AlPSSe₃ in P1, #1 / DFT-PBEsol / long-wavelength refractive index (mean over directions): 2.610